Calculated properties

According to HSEsol, TaCo [P4/nmm] has a density of states within about 0.2 eV of the Fermi energy of 0.432 states/eV per atom, a near-E_F spin polarization of -32.88 % and a largest local magnetic moment (spin contribution) of 1.821 μB. At the MACE-MPA-0 (machine-learned potential) level, MnCo2InN [P4/mmm] shows a cell volume per atom of 12 Å³/atom.